Simulation summary

Within r2SCAN+rVV10//rev-vdW-DF2, NH2NH adsorbed on (110)-oriented molybdenum after prior adsorption of 2.3 C₅H₅ groups per nm² (1.75 nm² cell) (remark: the same calculation in rev-vdW-DF2 missed its lab check on clean surfaces; the clean surface's cell may differ in width) is found to have a ΔE_ads relative to the clean surface (positive = weaker adsorption) of 0.30 eV.
SiI2 on the Co/Si-terminated (100) surface of CoSi at an initial O coverage of 7.7 atoms nm⁻² (1.17 nm² cell) was studied in rev-vdW-DF2 (remark: this method missed its lab check on clean surfaces; the surface itself rearranges; the layer rearranges into a higher form than its reference, and a lower one may exist; an adsorbed state may be short-lived; the layer has a lower arrangement that the search missed), where its ΔE_ads relative to the clean surface (positive = weaker adsorption) equals 0.50 eV.
Within r2SCAN+rVV10//rev-vdW-DF2, HCO/Ru(0001) with 1.9 EtCp nm⁻² preadsorbed (1.59 nm² cell) (remark: the same calculation in rev-vdW-DF2 missed its lab check on clean surfaces; an adsorbed state may be short-lived; the clean surface's cell may differ in width) is found to have a ΔE_ads relative to the clean surface (positive = weaker adsorption) of 0.13 eV.
Within r2SCAN+rVV10//rev-vdW-DF2, atomic C adsorbed on Si-terminated CoSi2(111) precovered with 3.6 CO per nm² (1.12 nm² cell) (remark: the same calculation in rev-vdW-DF2 missed its lab check on clean surfaces; the surface itself rearranges) is found to have a ΔE_ads relative to the clean surface (positive = weaker adsorption) of 0.86 eV.
Within rev-vdW-DF2, IrH(PF3)4 adsorbed on Si-terminated IrSi(011) (axes b < a < c) precovered with 5.1 Cl per nm² (1.57 nm² cell) (remark: this method missed its lab check on clean surfaces; it binds differently on the clean surface) is found to have a ΔE_ads relative to the clean surface (positive = weaker adsorption) of 0.56 eV.
Within RPBE//rev-vdW-DF2, Si2H6* on Ni/Si-terminated NiSi(111) with Si* preadsorbed at 2.6 nm⁻² (1.16 nm² cell) (remark: the same calculation in rev-vdW-DF2 missed its lab check on clean surfaces; an adsorbed state may be short-lived; it binds differently on the clean surface) is found to have a ΔE_ads relative to the clean surface (positive = weaker adsorption) of -0.15 eV.
Within optB88-vdW//rev-vdW-DF2, O-precovered Rh(111) (5.1 O per nm²) with adsorbed Rh(CH2CHCH2)3 (1.57 nm² cell) (remark: the same calculation in rev-vdW-DF2 missed its lab check on clean surfaces; it may split as it lands) is found to have a ΔE_ads relative to the clean surface (positive = weaker adsorption) of -0.08 eV.
C6H6/C54-TiSi2(111) (Si-terminated, Si precoverage 18.4 nm⁻²) (1.36 nm² cell) was studied in rev-vdW-DF2 (remark: this method missed its lab check on clean surfaces; the surface itself rearranges; the layer rearranges into a lower form than its reference; an adsorbed state may be short-lived; the layer is metastable; it binds differently on the clean surface), where its ΔE_ads relative to the clean surface (positive = weaker adsorption) equals -0.29 eV.
Within optB88-vdW//rev-vdW-DF2, NH3/Ir(111) with 1.2 EtCp nm⁻² preadsorbed (1.61 nm² cell) (remark: the same calculation in rev-vdW-DF2 missed its lab check on clean surfaces; the clean surface's cell may differ in width) is found to have a ΔE_ads relative to the clean surface (positive = weaker adsorption) of 0.26 eV.
Cl-precovered (8.2 nm⁻²), Al-terminated θ-CuAl2(001) with adsorbed Al(CH3)3 (1.46 nm² cell) was studied in optB88-vdW//rev-vdW-DF2 (remark: the same calculation in rev-vdW-DF2 missed its lab check on clean surfaces; the surface itself rearranges; it binds differently on the clean surface), where its ΔE_ads relative to the clean surface (positive = weaker adsorption) equals 0.18 eV.
Al(CH3)3 adsorbed on Al-terminated RuAl(100) precovered with 2.5 acac per nm² (1.61 nm² cell, acac: acetylacetonate) was studied in optB88-vdW//rev-vdW-DF2 (remark: the same calculation in rev-vdW-DF2 missed its lab check on clean surfaces; the clean surface's cell may differ in width; it binds differently on the clean surface), where its ΔE_ads relative to the clean surface (positive = weaker adsorption) equals -0.24 eV.
NiCp adsorbed on Al/Ni-terminated NiAl(110) precovered with 3.7 I per nm² (1.64 nm² cell) was studied in rev-vdW-DF2 (remark: this method missed its lab check on clean surfaces; the clean surface's cell may differ in width), where its ΔE_ads relative to the clean surface (positive = weaker adsorption) equals -0.12 eV.
Within r2SCAN+rVV10//rev-vdW-DF2, SiH3N(CH3)2 adsorbed on Ni-terminated δ-Ni2Si(100) (axes b < a < c) precovered with 1.3 iPr-amd per nm² (1.57 nm² cell, iPr-amd: N,N'-diisopropylacetamidinate) (remark: the same calculation in rev-vdW-DF2 missed its lab check on clean surfaces; the surface itself rearranges; the layer rearranges into a higher form than its reference, and a lower one may exist; an adsorbed state may be short-lived; it may split as it lands; the clean surface's cell may differ in width) is found to have a ΔE_ads relative to the clean surface (positive = weaker adsorption) of 0.57 eV.
Co(acac)2 adsorbed on Al/Co-terminated CoAl(110) precovered with 4.4 C2H5 per nm² (1.6 nm² cell, acac: acetylacetonate) was studied in rev-vdW-DF2 (remark: this method missed its lab check on clean surfaces; it binds differently on the clean surface), where its ΔE_ads relative to the clean surface (positive = weaker adsorption) equals 1.82 eV.
Within r2SCAN+rVV10//rev-vdW-DF2, Si3H8 adsorbed on Ru/Si-terminated CsCl-type RuSi(110) precovered with 1.2 dmbd per nm² (1.7 nm² cell, dmbd: 2,3-dimethylbutadiene) (remark: the same calculation in rev-vdW-DF2 missed its lab check on clean surfaces; an adsorbate has partly split; it may split as it lands; the clean surface's cell may differ in width) is found to have a ΔE_ads relative to the clean surface (positive = weaker adsorption) of 0.19 eV.